{"formula": "the aqueous equilibrium [Mg(H2O)6]²⁺ + NH3 ⇌ [Mg(NH3)(H2O)5]²⁺ + H2O", "xc": "LC-ωPBE-D3(BJ)/SMD//B3LYP-D4 with no outer waters", "remark": "the same calculation in ωB97M-V/SMD missed its lab check; the method's mean absolute error on like measurements is 8.8 log units", "log10 K_assoc at T = 25 °C": 2.4}
{"formula": "amorphous In-Ga-Zn oxide (In:Ga:Zn = 1:1:4)", "case": "Zn atom (bonded to 4 O; 2.51 Å from the defect) at interstitial H (charge -1; as H on metal; nearest metals Zn at 1.7 Å, In at 1.9 Å, Zn at 2.5 Å, In at 2.9 Å and Zn at 3.2 Å)", "xc": "r2SCAN", "remark": "such values missed their lab check; a learned potential made the glass; usually not the lowest form at this charge", "C_Q(⁶⁷Zn) [MHz]": -17.1, "EFG asymmetry parameter η": 0.22}
{"formula": "amorphous SiO2 with 4.1 Si-CH3 per nm²", "case": "C atom (in C2H5; bonded to 2 H and C, and to Si of the surface) of reacted AlEt3 (split into C4H10Al (on O) and C2H5 (on Si)), coverage 0.69 per nm²", "xc": "r2SCAN on r2SCAN+rVV10 geometries", "remark": "one small patch, and a learned potential made the glass; other products may be lower", "ground-state Bader charge of C [e]": -0.68, "Bader atomic charge q(C) in the core-hole final state, hole charge counted [e]": -1.40, "change in adsorbate Bader electron population from the ground state to the core-hole state (overestimates electron transfer)": 0.21}
{"formula": "α-Al2O3", "sg": "R-3c", "case": "Mg on Al's site next to interstitial H, in its lowest form at each charge", "xc": "DD-r2SCAN", "remark": "the pair may not be bound; not checked against measurements", "charge-state -2 relaxation volume, Fermi level pinned to the valence band edge [Å³]": 10.3, "trace of the relaxation volume tensor for q = -2, EF at the CBM [Å³]": -5.8, "sensitivity of the defect formation energy to biaxial tensile strain in the (001) plane, charge state -2, electron chemical potential at the VBM [meV/%]": -601, "strain sensitivity of the defect formation energy under [100] uniaxial tensile stress, signed minimum over orientations (q = -2, Fermi level at VBM) [meV/%]": -238, "maximum strain derivative of the defect formation energy over orientations, uniaxial tension along [100], charge state -2, Fermi level at the VBM [meV/%]": -196}
{"formula": "gas-phase ion-pair formation e⁻ + Ru(C6H6)(cod) → Ru(C6H6)⁻ + cod⁺ + e⁻", "case": "cod: 1,5-cyclooctadiene", "xc": "B2GP-PLYP-D3(BJ)//ωB97X-D3(BJ)", "remark": "not checked against measurements", "minimum energy thermochemically required for the reaction at 0 K [eV]": 12.21}
{"formula": "SiH₃Cl/Si(111):H, with each top-layer Si bonded to a single H", "case": "associative (non-dissociative) adsorption at 0.87 nm⁻²", "xc": "RPBE-D3//r2SCAN+rVV10", "remark": "not checked against measurements", "adsorption energy E_ads (negative = exothermic) [eV]": -0.21}
{"formula": "titanium substituting for gallium together with added hydrogen near the amorphous Al₂O₃/amorphous InGa₃Zn₂O₈ interface", "case": "2.2 Å from interface 1 on the amorphous InGa₃Zn₂O₈ side", "xc": "HSE06", "remark": "one site in one model; not checked against measurements", "passivation reaction energy referenced to H₂ molecules, with the Fermi level at mid-gap of amorphous InGa₃Zn₂O₈ (negative = exothermic) [eV]": -1.66}
{"formula": "wurtzite AlN", "sg": "No. 186", "case": "point defect Re_Al, charge state +2, 2 unpaired electrons, free-carrier scattering neglected, defect concentration 1 × 10²⁰ cm⁻³, directionally averaged", "xc": "PBEsol (partly with r2SCAN force constants) + T-matrix and Boltzmann transport", "remark": "the same calculation in r2SCAN missed its lab check on dopants that give free carriers; the defect's scattering is probably a little low; leaves out scattering by the defect's spin or reorientation", "lattice thermal conductivity κL at room temperature including only the force-constant perturbation of the defect [W/(m K)]": 179}
{"formula": "a-InGaZnO (In:Ga:Zn = 3:2:1)", "case": "In atom (bonded to 5 O at 2.07 to 2.18 Å) (the lower in coupling of 2 such), defect-free quenched configuration #1", "xc": "r2SCAN with semicore states", "remark": "such values missed their lab check, which had only other elements; a learned potential made the glass", "C_Q(¹¹⁵In) [MHz]": 189}
{"formula": "Cs-Ga compound CsGa₇", "sg": "No. 166", "case": "r2SCAN-relaxed structure", "xc": "PBEsol + Boltzmann transport with a constant relaxation time", "remark": "the same calculation in r2SCAN missed its lab check on Hall coefficients for a constant mean free path; a component's sign depends on the scattering that is assumed; so anisotropic that a polycrystal's value can lie far from the mean", "ordinary Hall effect (OHE) coefficient in a weak a-axis magnetic field at 295 K (negative for electrons) [×10⁻¹⁰ m³/C]": -35.5, "295 K low-field ordinary Hall coefficient (B along c, electrons negative, holes positive) [×10⁻¹⁰ m³/C]": 14.6, "directional mean of the ordinary Hall coefficient for ωcτ ≪ 1 at 295 K (RH < 0 for electrons) [×10⁻¹⁰ m³/C]": -18.8}
{"formula": "β-Si₃N₄(0001) termination carrying 6.0 NH₂ + 6.0 NH per nm²", "case": "C atom (in C4H14N3Ti; bonded to 3 H and N; one of 4 alike) of the adsorbed product of the step N-Ti(NMe2)3* + NH3 → N-Ti(NH2)(NMe2)2* + HNMe2 (earlier: Ti(NMe2)4 binds at N-H and loses NMe2 as HNMe2), 0.67 nm⁻² coverage", "xc": "PBEsol ΔSCF on r2SCAN+rVV10 geometries", "remark": "its lab check passed, but had no case like this; the product may have lower forms", "C 1s binding energy (referenced to the vacuum level of the adsorbate-free surface, calibrated to one measured line) [eV]": 289.77}
{"formula": "gaseous MoMeF4⁺", "case": "singlet, cation of: tetrafluoro(methyl)molybdenum", "xc": "r2SCAN-D4//ωB97X-D3(BJ)", "remark": "a ground state's spin is unsure", "singlet–triplet electronic energy gap (ET − ES) [eV]": 0.78}
{"formula": "isolated neutral Be–Cd atom pair", "case": "lowest electronic state found, classical scattering, repulsive part of the potential, vs. center-of-mass energy", "xc": "scalar-relativistic r2SCAN", "remark": "not checked against measurements", "transport cross-section σtr at E = 100 eV [Å²]": 2.36, "transport cross-section σtr at E = 300 eV [Å²]": 1.30, "transport cross-section σtr at E = 1000 eV [Å²]": 0.566, "transport cross-section σtr at E = 3000 eV [Å²]": 0.237}
{"formula": "gas-phase dissociation SiMeI2⁻ → SiMeI⁻ + I", "xc": "ωB97M-V//ωB97X-D3(BJ)", "remark": "not checked against measurements", "dissociation energy (T = 0 K) [eV]": 3.37}
{"formula": "Ti at the Σ13 (510)[001] symmetric tilt grain boundary in fcc Cu", "case": "one solute atom per 0.98 nm²", "xc": "r2SCAN", "remark": "this method missed its lab check", "minimum segregation energy over all sites, relative to a substitutional site in bulk Cu (negative if bound) [eV]": -0.86}
{"formula": "interstitial H in amorphous InGaZnO4 (cooled at 270 K/ps)", "case": "168-atom sample no. 4", "xc": "HSE06 + transition-state theory with r2SCAN prefactors", "remark": "a learned potential made the glass; the activation energy is too high, to judge by measurements; the highest saddle's energy is only estimated", "log10 of the defect diffusivity in cm²/s, charge +1, 100 °C": -20.6, "log10 of the defect diffusivity in cm²/s, charge +1, 200 °C": -16.6, "log10 of the defect diffusivity in cm²/s, charge +1, 300 °C": -14.1, "log10 of the defect diffusivity in cm²/s, charge +1, 400 °C": -12.3}